Computed values

Formula & Space group & Case & measured & Functional & Result \\
\hline
MoZr3Si2 & Pmc21, No. 26 & substitutional Cr impurity at the Mo site, 1 out of 4 & - & r2SCAN & density of states within about 0.4 eV of the Fermi energy 0.636 states/eV per atom; DOS spin polarization near EF 1.07 %; cell spin magnetic moment 0.303 Bohr magnetons; max. atomic spin moment ms 2.971 Bohr magnetons \\
Na3Ba3As2Bi & P-62m, No. 189 & (10-10) surface, slab thickness = 14.2 Å & - & HISS+SOC & ionization potential (IP) 2.15 eV \\
α-V2O5 & Pmmn, No. 59 & (100) surface, slab thickness = 5.3 Å & - & r²SCAN+D3(BJ) & surface energy γ 0.49 J/m2 \\
NiTiHf2 & P4/mmm, No. 123 & (110) surface, slab thickness = 4.4 Å & - & PBEsol & theoretical band-gap energy 0.00 eV \\
AlPt6Mg5 & Immm, No. 71 & (001) surface, slab thickness = 12.4 Å & - & OFR2 & density of states within about 0.2 eV of the Fermi energy 0.405 states/eV per atom \\
GaPt2Zr2 & C2/c, No. 15 & (100) surface, slab thickness = 17.7 Å & - & PBEsol & surface energy γ 2.10 J/m2 \\
ZrHf3S7Se & Pm, No. 6 & substitutional vanadium impurity at the Hf site (site 2 of 3), 1 out of 6 & - & r²SCAN+rVV10 & ΔE_sub 3.01 eV \\
rutile (TiO2) & - & - & TiO2 (anatase, I41/amd): hole mass = 0.8 m_e (298 K) & revTPSS & hole effective mass (harmonic mean over directions) 2.882 m_0 \\